{"compound": "CuMnP2O7", "space_group": "C2", "method": "HSE06", "calculated minimum direct band gap [eV]": 2.21}
{"compound": "BaMgSrTe3", "space_group": "Pnma", "method": "r²SCAN+rVV10", "Vzz at the Ba nucleus [×10²¹ V/m²]": -3.88, "ηQ(Ba)": 0.20, "magnitude of e²qQ/h at the Ba site [MHz]": 22.2, "highest NQR transition frequency for Ba [MHz]": 11.2, "Vzz at the Sr nucleus [×10²¹ V/m²]": 2.30, "ηQ(Sr)": 0.75}
{"compound": "P4PdSi4", "space_group": "P1", "method": "r²SCAN", "interband transition threshold [eV]": 0.37, "solar absorptance at zero transmittance [%]": 57, "fraction of daylight transmitted by a 10-nm-thick film [%]": 29, "spectral width of the hyperbolic regime [eV]": 0.00, "mean interband ε″ (800–2500 nm)": 9.7}
{"compound": "CoO4PdRb2", "space_group": "Amm2", "method": "r²SCAN+U shifted to the HSE06 gap", "long-wavelength refractive index": 2.02, "high-frequency dielectric constant": 4.09, "n(589 nm)": 2.48, "zero-frequency electronic birefringence Δn(0)": 0.839, "birefringence at 589 nm": 1.745, "lowest photon energy with direct absorption coefficient α_dir ≥ 1 μm⁻¹ [eV]": 2.33}